Crystal & System & Method & Remark & Result \\
\hline
thermal-mode ALD of RhAl, step 1 RhCl3, step 2 AlH(CH3)2, on the RhAl(110) growth surface with both Al and Rh in the terminating layer & doses: 10 Pa for 2 s then 100 Pa for 10 s, with 5 s purges & a mean-field microkinetic model on RPBE//rev-vdW-DF2 (worse than guessing on published processes) & this model missed its lab check; growth from the precursor alone may be false; saturation is unsure, as dense layers rebuild the surface; unlimited, CVD-like growth from an endless supply of gas, off the film's composition, with solid C favoured & net GPC (Al, 300 °C) 0.056 atoms/nm²; net GPC (Rh, 300 °C) 920 atoms/nm²; net GPC (Al, 400 °C) 9.6 atoms/nm²; net GPC (Rh, 400 °C) 10000 atoms/nm² \\
thermal ALD of Al3Ta on Al-terminated Al3Ta(110) from TaCl5, then AlI3, then H2 & doses: 10 Pa for 2 s then 100 Pa for 10 s then 100 Pa for 10 s, with 5 s purges & a mean-field microkinetic model on r2SCAN+rVV10//rev-vdW-DF2 (worse than guessing on published processes) & this model missed its lab check; saturation is unsure, as dense layers rebuild the surface; no growth of Al3Ta; that may be false, as this functional puts deposition too far uphill & net GPC (Al, 300 °C) 0.00 atoms/nm²; net GPC (Ta, 300 °C) 0.00 atoms/nm²; net GPC (Al, 400 °C) 0.00 atoms/nm²; net GPC (Ta, 400 °C) 0.00 atoms/nm² \\
thermal ALD of Al3Sc on Al/Sc-terminated Al3Sc(111) from Sc(MeCp)3, then AlH3(N(CH3)3) & doses: 10 Pa for 2 s then 100 Pa for 10 s, with 5 s purges & a mean-field microkinetic model on rev-vdW-DF2 (worse than guessing on published processes) & this model missed its lab check; growth from the precursor alone may be false; the precursor already loosens a ligand as it lands; the model has no sink for the precursor's carbon, so any that stays limits growth; saturation is unsure, as dense layers rebuild the surface; the cycles deposit an excess of the co-reactant's metal, with solid Al4C3 favoured; the co-reactant alone keeps depositing its own metal & net GPC (Al, 200 °C) 9.1e+06 atoms/nm²; net GPC (Sc, 200 °C) 0.00 atoms/nm² \\
thermal ALD of RuAl on Al-terminated RuAl(100) using RuF5, Al(CH3)2Cl and H2 in sequence & doses: 10 Pa for 2 s then 100 Pa for 10 s then 100 Pa for 10 s, with 5 s purges & a mean-field microkinetic model on optB88-vdW//rev-vdW-DF2 (worse than guessing on published processes) & this model missed its lab check; saturation is unsure, as dense layers rebuild the surface; no growth of RuAl, with solid AlF3 favoured; that may be false, as this functional puts deposition too far uphill; not yet steady & net GPC (Al, 300 °C) -0.080 atoms/nm²; net GPC (Ru, 300 °C) 0.00 atoms/nm² \\
thermally activated atomic layer deposition of TiAl on (110)-oriented, aluminum-terminated gamma TiAl via a TiF4–AlH(CH3)2 pulse sequence & doses: 10 Pa for 2 s then 100 Pa for 10 s, with 5 s purges & a mean-field microkinetic model on r2SCAN+rVV10//rev-vdW-DF2 (worse than guessing on published processes) & this model missed its lab check; some by-products' volatility is assumed; saturation is unsure, as dense layers rebuild the surface; the slab's lower magnetic state isn't used; no growth of TiAl, with solid TiC favoured; that may be false, as this functional puts deposition too far uphill; not yet steady & net GPC (Al, 100 °C) 0.018 atoms/nm²; net GPC (Ti, 100 °C) 0.00 atoms/nm² \\
thermal ALD of Al3Ti on Al-terminated Al3Ti(110) using TiI4, Al(CH3)2Cl and H2 in sequence & doses: 10 Pa for 2 s then 100 Pa for 10 s then 100 Pa for 10 s, with 5 s purges & a mean-field microkinetic model on rev-vdW-DF2 (worse than guessing on published processes) & this model missed its lab check; saturation is unsure, as dense layers rebuild the surface; growth, off the film's composition, with solid C favoured; the amount may depend on the film's assumed reach; the co-reactant alone keeps depositing its own metal & net GPC (Al, 400 °C) 18 atoms/nm²; net GPC (Ti, 400 °C) 1.4 atoms/nm² \\
thermal ALD of CuAl2 on Al-terminated θ-CuAl2(001) from Cu(acac)2, then AlI3, then H2 & doses: 10 Pa for 2 s then 100 Pa for 10 s then 100 Pa for 10 s, with 5 s purges, acac: acetylacetonate & a mean-field microkinetic model on rev-vdW-DF2 (worse than guessing on published processes) & this model missed its lab check; the precursor already loosens a ligand as it lands; the model has no sink for the precursor's carbon, so any that stays limits growth; saturation is unsure, as dense layers rebuild the surface; no growth of CuAl2, with solid Al2O3 favoured; that may be false, as this functional puts deposition too far uphill & net GPC (Al, 100 °C) 0.00 atoms/nm²; net GPC (Cu, 100 °C) 0.00 atoms/nm² \\
thermal ALD of NiAl on Al/Ni-terminated NiAl(110) from Ni(iPr-dad)2, then Al(CH3CH(CH2)CH3)3 & doses: 10 Pa for 2 s then 100 Pa for 10 s, with 5 s purges, iPr-dad: 1,4-diisopropyl-1,4-diazabutadiene & a mean-field microkinetic model on rev-vdW-DF2 (worse than guessing on published processes) & this model missed its lab check; the model has no sink for the precursor's carbon, so any that stays limits growth; no growth of NiAl, with solid C favoured; that may be false, as this functional puts deposition too far uphill; not yet steady & net GPC (Al, 200 °C) 0.028 atoms/nm²; net GPC (Ni, 200 °C) 0.00 atoms/nm² \\
thermal ALD of CoAl on Al/Co-terminated CoAl(110) from CoCp2, then Al(CH3)2Cl, then H2 & doses: 10 Pa for 2 s then 100 Pa for 10 s then 100 Pa for 10 s, with 5 s purges & a mean-field microkinetic model on rev-vdW-DF2 (worse than guessing on published processes) & this model missed its lab check; the model has no sink for the precursor's carbon, so any that stays limits growth; no growth of CoAl; that may be false, as this functional puts deposition too far uphill; not yet steady & net GPC (Al, 100 °C) 0.024 atoms/nm²; net GPC (Co, 100 °C) 0.024 atoms/nm² \\
thermal ALD of IrAl on Al/Ir-terminated IrAl(110) from Ir(CH2CHCH2)3, then AlH3(N(CH3)3) & doses: 10 Pa for 2 s then 100 Pa for 10 s, with 5 s purges & a mean-field microkinetic model on r2SCAN+rVV10//rev-vdW-DF2 (worse than guessing on published processes) & this model missed its lab check; the model has no sink for the precursor's carbon, so any that stays limits growth; the cycles deposit an excess of the co-reactant's metal, off the film's composition, with solid C favoured; the co-reactant alone keeps depositing its own metal & net GPC (Al, 300 °C) 800 atoms/nm²; net GPC (Ir, 300 °C) 0.17 atoms/nm²; net GPC (Al, 400 °C) 48000 atoms/nm²; net GPC (Ir, 400 °C) 0.19 atoms/nm² \\